DFT results

formula & system & method & remark & result \\
\hline
otherwise H-covered Si(110) & reaction SiHCl3(g) → SiHCl2* + Cl* (dissociative adsorption) at two top atoms that face each other across a trough (bare Si and bare Si), 1.25 nm² cell & RPBE//r2SCAN+rVV10 & not checked against measurements & E_ads before reaction (negative = bound) 0.16 eV; reaction energy ΔE, separated reactants → product -1.32 eV \\
β-Si3N4(0001) (OH: 6.0 nm⁻², NH: 6.0 nm⁻²) & etch step (*N)Si(OH)3 + H2O(g) → *NH + Si(OH)4(g) (H2O breaking the last Si-N back bond; once the site has reacted with 2 H2O), 1.50 nm² cell & HSE06-D3(BJ)//r2SCAN+rVV10 with a ωB97M-V cluster correction & not checked against measurements; the reference surface relaxed to a lower form; the surface is metastable, as it has a lower form & adsorption energy E_ads before reaction (negative = exothermic) -0.60 eV; energy of reaction for infinitely separated reactants and products 0.00 eV; reaction energy ΔE_r (free reactants to adsorbed products, desorption excluded) -1.12 eV; desorption energy of the gas-phase product 1.13 eV \\
clean Ge(111)-2×2 with adatoms & reaction GeH3CH3(g) → GeH2CH3* + H* (dissociative adsorption; GeH2CH3 goes to the Ge rest atom and H to the Ge adatom) at an adatom and the nearest rest atom (bare Ge and bare Ge), 1.66 nm² cell & RPBE//r2SCAN+rVV10 & not checked against measurements & E_ads before reaction (negative = bound) 0.18 eV; reaction energy ΔE, separated reactants → product -0.30 eV \\
bare In0.5Ga0.5As(110) & etch step *AsH + HCl(g) → Cl (on 1 In) + *AsH-H (HCl splitting its H-Cl bond; once the site has reacted with 1 HCl), 1.46 nm² cell & HSE06-D3(BJ)//r2SCAN+rVV10 & not checked against measurements; the alloy is an ordered stand-in & adsorption energy E_ads before reaction (negative = exothermic) -0.79 eV; ΔE (separated reactants → product) -0.44 eV \\
(101)-oriented alpha-cristobalite SiO2 with a silanol number of 4.9 OH/nm2 (all single silanols) & reaction O-H* + SnCl4 → O-SnCl3* + HCl (first ligand exchange), 1.63 nm² cell & RPBE//r2SCAN+rVV10 & not checked against measurements & adsorption energy E_ads of the reactant (negative = exothermic) 0.22 eV; energy of reaction ΔE_r (reactants and products both separated) 0.68 eV; E_rxn at the preferred site among those considered (non-interacting reactants to non-interacting products) 0.91 eV; energy of reaction with all products still adsorbed, relative to the isolated reactants 0.79 eV; gaseous product desorption energy -0.11 eV \\
amorphous AlOF & ligand transfer F* + BBr3 → Br* + BFBr2, which hands Br to a top Al atom (originally bonded to 4 F and 2 O), 1.39 nm² cell & ωB97M-V//r2SCAN+rVV10 & not checked against measurements; one site of one small amorphous model; the starting site has a lower form & E_ads before reaction (negative = bound) -0.71 eV; reaction energy at infinite separation of both reactants and products -0.41 eV; energy of the adsorbed products relative to the separated reactants, before desorption -0.09 eV \\
hydroxylated α-Al2O3(0001), with 15.3 bridging OH per nm² & reaction O-H* + SiMe(NMe2)3 → O-SiMe(NMe2)2* + HNMe2 (first ligand exchange), 1.37 nm² cell & rev-vdW-DF2//r2SCAN+rVV10 & not checked against measurements & adsorption energy E_ads of the reactant (negative = exothermic) -0.73 eV; energy of reaction ΔE_r (reactants and products both separated) -0.62 eV; E_rxn at the preferred site among those considered (non-interacting reactants to non-interacting products) -0.80 eV; energy of reaction with all products still adsorbed, relative to the isolated reactants -1.12 eV; gaseous product desorption energy 0.49 eV \\
clean copper (110) surface & reaction WCl5 → WCl4* + Cl* (dissociative adsorption), 1.08 nm² cell & rev-vdW-DF2//r2SCAN+rVV10 & not checked against measurements & E_ads before reaction (negative = bound) -3.08 eV; reaction energy ΔE, separated reactants → product -2.95 eV; energy of the product at the best site found, relative to the separated reactants -3.76 eV \\
hydroxylated h-La2O3(0001) with 10.0 OH/nm² & reaction O-H* + Zr(NMe2)4 → O-Zr(NMe2)3* + HNMe2 (first ligand exchange), 1.20 nm² cell & rev-vdW-DF2//r2SCAN+rVV10 & not checked against measurements & E_ads before reaction (negative = bound) -1.67 eV; E_rxn (separated products vs. separated reactants) -2.02 eV; energy change from the separated reactants to the separated products, at the energetically preferred site found -2.02 eV; E(adsorbed products) − E(separated reactants), before desorption -1.76 eV \\
m-HfO2(-111) carrying 2.3 terminal OH/nm², 2.3 bridging OH/nm² and 2.3 H2O/nm² & reaction O-H* + GaMe3 → O-GaMe2* + CH4 (first ligand exchange), 1.31 nm² cell & ωB97M-V//r2SCAN+rVV10 & not checked against measurements; other bonds change too & E_ads before reaction (negative = bound) -1.07 eV \\
β-ZrF4(100) decorated with a single ZrF4 unit & ligand transfer F* + AlCl(CH3)2 → Cl* + AlF(CH3)2, which hands Cl to the added Zr atom (originally bonded to 6 F), 1.54 nm² cell & RPBE//r2SCAN+rVV10 & not checked against measurements & E_ads before reaction (negative = bound) -0.47 eV; reaction energy at infinite separation of both reactants and products 0.25 eV; energy of the adsorbed products relative to the separated reactants, before desorption -0.08 eV; E_des of the gaseous product 0.33 eV \\